DFT results

When the (11-20) surface plane of trigonal Al3 As2 P1 in P3m1 (slab thickness = 4.0 Å) is calculated with vdW-DF-cx, the ionization energy is 5.7 eV.
When the (010) surface plane of monoclinic Cu1 F4 Na2 in P21/c (slab thickness = 4.6 Å) is calculated with PBE+D4, the calculated band-gap energy is 3.0 eV.
When the (11-20) surface plane of trigonal ordered Mg0.5Zn0.5O in P3m1 (slab thickness = 9.8 Å) is calculated with DFT (PBEsol), the mean nearest-neighbour distance is 1.929 Å, the vertical distance between the film's topmost and bottommost nuclei is 8.235 Å and the minimum nearest-neighbour distance is 1.869 Å.
When the (010) surface plane of monoclinic Cd3 S1 Se3 Zn1 in Cm (slab thickness = 4.2 Å) is calculated with DFT (PBEsol), the surface energy σ is 0.3 J/m^2.
We ran DFT (PBE) on a neutral vacancy on the Al sublattice (V_Al) (site 8 of 8) in rhombohedral ordered AlP0.375As0.625 in R3m (supercell of 48 atoms) (remark: doubtful: the moment doesn't fit the electron count, so bands are partly filled on this k-mesh) and found that its total spin moment ms of the cell is 1.211 μ_B and its maximum spin magnetic moment on a single atom is 0.259 μ_B.
We ran r2SCAN meta-GGA on the (001) surface of rock-salt LiBr in Fm-3m (13.8 Å film) and found that its surface energy σ is 0.2 J/m^2.
When the (100) surface of HfZrN2 in Pmmn (7.9 Å film) is calculated with r2SCAN meta-GGA (remark: doubtful: it includes the strain energy of another functional's geometry), the surface energy σ is 2.7 J/m^2.
When orthorhombic O6 Sn1 Ti2 in C222 is calculated with HSE06 hybrid DFT (remark: doubtful: it includes the strain energy of another functional's geometry), the ΔE_mix vs. P6222 TiO2 and P6222 SnO2 is -16.39 meV/atom.
When a neutral Co-on-P antisite in LiCoPO4 in I-4 (35-atom cell) is calculated with DFT (PBEsol) (remark: doubtful), the avg. 1NN radial relaxation around the defect (+ outward, − inward) is 0.199 Å and the largest displacement of a host atom is 0.202 Å.
We ran DFT (PBEsol) on triclinic As3 H2 Na1 O9 in P-1 and found that its calculated maximum gap around the Fermi energy is 2.798 eV and its calculated energy gap between occupied and unoccupied states is 2.798 eV.
We ran DFT (PBEsol) on orthorhombic Al2 C1 N1 Ti2 in Imm2 and found that its a-axis length is 4.050 Å, its b is 4.156 Å, its c is 8.687 Å, its mass density is 3.991 g/cc, its mean nearest-neighbour distance is 2.036 Å and its minimum nearest-neighbour distance is 2.026 Å.
When a neutral vacancy on the Ga sublattice (V_Ga) in rhombohedral gallium phosphide in R-3m (28-atom supercell, Ga-rich conditions) is calculated with r²SCAN+D3(BJ) (remark: doubtful: it includes the strain energy of another functional's geometry), the defect formation energy is 3.3 eV.